DFT results

| Compound | Space group | Case | lab value | Method | Remark | Result |
|---|---|---|---|---|---|---|
| gray antimony (Sb) | - | - | - | rev-vdW-DF2 | - | near-Fermi-level density of states (DOS, window half-width ≈ 0.4 eV) 0.196 states/eV per atom |
| anatase TiO2 | I41/amd | (110) surface, 6.7 Å film | TiO2 (anatase, I41/amd): mean surface energy = 0.7 J/m² | PBE | doubtful: it includes the strain energy of another functional's geometry | E_surf 1.2 J m-2 |
| monoclinic ordered TiSi0.875Ge0.125 | P2/m, No. 10 | neutral point defect Vac_Ti (site 2 of 4), 32-site supercell, all Δμ = 0 relative to the elemental phases | - | LDA | doubtful: it includes the strain energy of another functional's geometry | E_form 1.9 eV |
| monoclinic As1 Cs1 Se2 | P21/c, No. 14 | neutral point defect Vac_As (site 1 of 2), supercell of 32 atoms | - | PBEsol+D3 | doubtful | total magnetic moment per cell 0.333 μ_B; maximum local spin moment 0.122 μ_B |
| CsTlClI | P4mm | (110) surface, 13.7 Å film | - | WC | - | conduction band minimum below the vacuum level 2.0 eV |
| orthorhombic Al8 Mo1 Ti3 | Imm2, No. 44 | neutral point defect Vac_Al (site 4 of 8), supercell of 24 atoms | - | PBEsol | - | mean outward NN displacement Δr around the defect -0.044 Å; maximum atomic displacement in the host lattice 0.252 Å |
| monoclinic Ge1 N2 O1 Si1 | Cm, No. 8 | neutral point defect O_i, supercell of 30 atoms | - | PBEsol | - | maximum atomic displacement in the host lattice 0.513 Å |
| HfTiS2Se2 | - | sheet | - | PBE | - | lattice constant a 3.601 Å; unit-cell edge length b 6.229 Å; separation of the outermost nuclei along the surface normal 3.028 Å |